DFT results

r2SCAN+rVV10 shifted to the HSE06 gap run on Rb2HgBe2Br6 [P-1, no. 2] finished: refractive index at 589 nm (at 48° from b) = 1.80, refractive index at 589 nm (at 16° from a) = 1.82, refractive index at 589 nm (at 29° from c) = 1.84
r2SCAN run on CaAgIn2 [Cmcm, no. 63] finished: absorption of a small sphere in water (400 to 700 nm) = 14 μm²/μm³, absorption of a small sphere in water (700 to 1350 nm) = 5.2 μm²/μm³
r2SCAN run on YbNi2 [Fd-3m, no. 227] finished: shear modulus = 53.6 GPa, Young's modulus = 140 GPa, Poisson ratio = 0.30, density = 11 g/cm³, hydrostatic bulk modulus = 119 GPa, universal anisotropy index = 0.21
r2SCAN+rVV10 shifted to the HSE06 gap run on cesium bromodiiodide (CsI2Br) [Pnma, no. 62] finished: refractive index at 589 nm (along a) = 2.85, refractive index at 589 nm (along b) = 1.79, refractive index at 589 nm (along c) = 2.47
r2SCAN run on double perovskite Ca2LuNbO6 finished: volume = 12.8 Å³ per atom
r2SCAN run on Ba3Pt8Ga [R3m, no. 160] finished: resistivity times mean free path along worst axis = 29.1 ×10⁻¹⁶ Ω m²
r2SCAN run on TiZn2Si [P4/mmm, no. 123] finished: quadrupole coupling size (Zn) = 12.6 MHz, highest NQR line (Zn) = 3.39 MHz, field gradient Vzz (Si) = 4.75 ×10²¹ V/m², field gradient's asymmetry (Si) = 0.00
r2SCAN+rVV10 run on Pb4GeS5 [I4, no. 79] finished: calculated least direct gap = 0.75 eV, calculated band gap with spin-orbit coupling = 0.36 eV
r2SCAN+rVV10 shifted to the HSE06 gap run on CeHCl5 [C2/c, no. 15] finished: refractive index at long wavelengths = 1.90, electronic permittivity = 3.62, refractive index at 589 nm = 2.00, birefringence at long wavelengths = 0.230, birefringence at 589 nm = 0.271, Abbe number = 10
r2SCAN run on Y8GeSe3S4 [R-3m, no. 166] finished: nearest neighbours (Y–S) = 2.75 Å, nearest neighbours (Y–Ge) = 2.81 Å, nearest neighbours (Y–Se) = 2.90 Å
r2SCAN run on Ca2Rh3ZnGa4 [P-4m2, no. 115] (remark: metallic, and in good metals electrons carry most of the heat) finished: bulk over shear modulus = 4.78, longitudinal sound speed = 4.34 km/s, transverse sound speed = 1.75 km/s, mean sound speed = 1.99 km/s, Debye temperature = 225 K, minimum lattice thermal conductivity = 0.63 W/(m K)
r2SCAN run on Cu2TiSn [P63/mmc, no. 194] finished: mean Bader basin volume (Cu) = 14.9 Å³, mean Bader basin volume (Ti) = 11.4 Å³, mean Bader basin volume (Sn) = 21.2 Å³
r2SCAN run on Ag4AuIn [Cmmm, no. 65] finished: elastic constant (C11) = 124 GPa, elastic constant (C12) = 88.8 GPa, elastic constant (C13) = 99.0 GPa, elastic constant (C22) = 118 GPa, elastic constant (C23) = 92.2 GPa, elastic constant (C33) = 125 GPa
r2SCAN+rVV10 run on Ag2ZnAlSe4 [I-4] finished: mean Bader basin volume (Ag) = 22.5 Å³, mean Bader basin volume (Zn) = 14.5 Å³, mean Bader basin volume (Al) = 6.3 Å³, mean Bader basin volume (Se) = 31.7 Å³
r2SCAN run on Ba2ZrTiN4 [P4mm, no. 99] finished: energy above hull = 8 meV/atom, cohesive energy = 5.72 eV/atom, density = 5.70 g/cm³
r2SCAN+rVV10 run on K3YbAt6 [C2] finished: volume = 47.8 Å³ per atom